First-principles data

compound, space group, method, bulk modulus [GPa]
Sc₄SiTe₃, "P2/c, no. 13", r²SCAN+rVV10, 69
LaCoN₃, "P2₁/c, no. 14", r2SCAN meta-GGA, 60
Na3Co2SbO6, C2/m, r²SCAN+U+rVV10, 117
TlWSbO6, Ima2, r²SCAN+rVV10, 110
In₄BiAs₃, "P-43m, no. 215", r²SCAN+rVV10, 53
Li₂CeN₂, "P-3m1, no. 164", r2SCAN meta-GGA, 118
CaNi2F6, P-31m, r²SCAN+U, 88
In₆Se₇, "P2₁/m, no. 11", DFT (PBEsol), 40
Mn5GeB2, I4/mcm, r2SCAN meta-GGA, 126
Pd₂Cu₅Ga, "Pbam, no. 55", r2SCAN meta-GGA, 166
Pt₆Cd₂B, "Fm-3m, no. 225", r2SCAN meta-GGA, 209
ZnBeTe₂, "I-42d, no. 122", r²SCAN+rVV10, 57
Ca₉Ge₃O₂, "P-3m1, no. 164", r2SCAN meta-GGA, 52
KPt₂Se₃, "R-3m, no. 166", r2SCAN meta-GGA, 31
Cs₂Re₂S₅, "R-3c, no. 167", r²SCAN+rVV10, 27
Ti₄Se, "P2/c, no. 13", r2SCAN meta-GGA, 103